First-principles data

crystal; space group; system; theory; remark; magnetization M [μB/atom]; expt.
orthorhombic FeCuPO4; Pnma, orthorhombic; -; PBE+U; -; 0.6; -
orthorhombic TaVO4; Cmmm, orthorhombic; -; PBEsol; -; 0.3; -
orthorhombic Cu2Ir2RhCo; Pmm2, orthorhombic; -; PBE; -; 0.4; -
orthorhombic Fe2V3Si3; Cmcm, orthorhombic; -; PBE; -; 0.0; -
orthorhombic SnMnCu2; Cmcm, orthorhombic; -; SCAN; -; 1.0; SnMnCu2 (Heusler, Fm-3m): saturation moment per atom 1.03 μB (0 K)
trigonal CuCoBa2O6; P-3m1, trigonal; -3% axial strain in the [0001] direction; PBEsol; -; 0.0; -
trigonal CoCrSeTe; P3m1, trigonal; -; LDA; -; 1.1; -
orthorhombic Fe2ScSrO5; Pmma, orthorhombic; -; PBE+U; -; 0.1; -
CdSn3Cu2O6; P4mm; -2.25% biaxial strain in the (001) plane; PBE+D3(BJ); -; 0.0; -
GdCr2Ge2; I4/mmm; -; r2SCAN; doubtful; 2.6; -
Fe3Pd; P-3m1; -; PBEsol; -; 2.1; -
trigonal WTiCrN3; P-3m1, trigonal; -; LDA; -; 0.3; -
cubic Al16Ir7Gd6; Fm-3m, cubic; -; PBE+U; -; 1.5; -
FeNiB; Fmmm; -3% biaxial strain in the (010) plane, other dimensions held; PBE; -; 0.6; -
hexagonal PbHgMn4; P-6m2, hexagonal; -; PBEsol; "not the ground state; doubtful"; 2.3; -
Ca2RuCrO6; P4/mmm; -; r2SCAN; -; 0.0; -
tetragonal Ni9PtFeMn; P4mm, tetragonal; -; SCAN; -; 1.1; -
hexagonal Fe2SbTe; P-6m2, hexagonal; -; LDA; -; 0.6; -
Nb3VSe4Te4; P3m1; +3% biaxial strain in the (10-10) plane; PBE; -; 0.1; -
tetragonal NiMnNa2O4; I-4m2, tetragonal; -2.4% biaxial strain in (100), no Poisson relaxation; PBE; -; 0.4; -
trigonal NiFeSbBr; P3m1, trigonal; -; LDA; -; 0.5; -
orthorhombic CrKCsF5; Cmcm, orthorhombic; -; PBE+U; -; 0.4; -
CrVO3; R3c; +1% biaxial strain in the (0001) plane; r2SCAN; -; 0.2; -
rhombohedral SbFeO3; R3m, rhombohedral; +1.5% strain along [0001], no Poisson relaxation; r2SCAN+rVV10; -; 0.0; -
tetragonal Ga2Co; P4/mmm, tetragonal; lattice fixed to that of AgGa2; PBE; -; 0.1; -
tetragonal FeF2; P42/mnm, tetragonal; -; LDA (VWN); -; 1.3; "FeF2 (amorphous): saturation moment per atom 1.3 μB (film, approximate; saturated at high field, below 21 K, magnetization)"
orthorhombic Rh2Ru3Gd2B4; Pbam, orthorhombic; -; PBE+U; -; 1.3; -
tetragonal ZnPd2Ni; P4/mmm, tetragonal; -; PBEsol; doubtful; 0.1; -
trigonal Mo3TaS5Se3; P3m1, trigonal; -; rev-vdW-DF2; doubtful; 0.0; -
Co3Se4; C2/m; -; WC; -; 0.0; -
tetragonal NiCo2Fe; P4/mmm, tetragonal; lattice fixed to that of FePt2Ni; vdW-DF-C09; -; 1.8; -
orthorhombic CrNb3P3; Cmcm, orthorhombic; -; PBE; -; 0.3; -